Simulation summary

DD-RSH-CAM with spin-orbit coupling gives Rb2SeCl6 (Fm-3m, #225) a calculated E_g^dir − E_g (DD-RSH-CAM) of 0.29 eV.
linear response in PBEsol gives LiIr3 (Imm2, #44) an electron-phonon coupling constant of 0.44.
HSE gives TlBa2BiS4 (P2/c, #13) a calculated minimum direct energy gap of 2.32 eV.
r2SCAN+D4 gives VNICl3 (P-1) a calculated electronic band gap of 1.30 eV.
r2SCAN+rVV10 predicts that CLYC (Cs2LiYCl6) (remark: without LO-TO splitting) has an ω_max(Γ) of 290 cm⁻¹.
r2SCAN+rVV10 gives Hf3N2S (P63/mmc, #194) a net magnetic moment μ of 0.00 μB/atom.
vdW-DF3-opt2 predicts that Ca2IClF2 (P4mm, #99) has a net magnetic moment μ of 0.00 μB/atom.
r²SCAN predicts that SrTl3 (Pm-3m, #221) has an average volume per atom of 30.2 Å³ per atom.